Computed values

SnGeSi10 (Cm), neutral Si vacancy (site 2 of 10), 36-atom cell, from the pure elements
functional: DFT (r2SCAN)
E_form: 1.94 eV

β-H2CdO2, neutral vacant oxygen site (VO), 45-atom supercell, -1.6% in-plane biaxial strain, (0001)-oriented in the ordered crystal's frame, pure-element reservoirs
functional: PBE+D3
remark: doubtful: it includes the strain energy of another functional's geometry
E_form: 3.35 eV

ordered Ge0.25Si0.75O2 (Cmmm), neutral lithium interstitial (Li_i), 24-atom cell, μi = μi(pure element)
functional: MACE-MPA-0 (machine-learned potential)
E_form: 0.64 eV

ordered Ga0.5Al0.5As (P3m1), neutral vacant arsenic site (VAs) (next to 1 Al and 3 Ga), (0001) biaxial strain ε = +2.4%, 32-atom cell, relative to the pure elements
functional: AM05
remark: doubtful: it includes the strain energy of another functional's geometry
E_form: 3.27 eV

Si5C4Ge (Cm), neutral C vacancy (site 2 of 2), 30-atom cell, from the pure elements
functional: DFT-PBEsol
remark: doubtful: it includes the strain energy of another functional's geometry
E_form: 3.17 eV

C15 NbCr2, neutral vacant niobium site (VNb), Cr-rich limit, 24-atom supercell
functional: TPSS
remark: doubtful: it includes the strain energy of another functional's geometry
E_form: 4.51 eV

TiSi4C5 (R3m), neutral silicon-on-titanium antisite (SiTi), 40-atom cell, μi = μi(pure element)
functional: MACE-MPA-0 (machine-learned potential)
E_form: 0.08 eV

IrCuAl2 (Cmme), neutral Cu-on-Ir antisite, 32-atom cell, from the pure elements
functional: DFT (r2SCAN)
E_form: 3.06 eV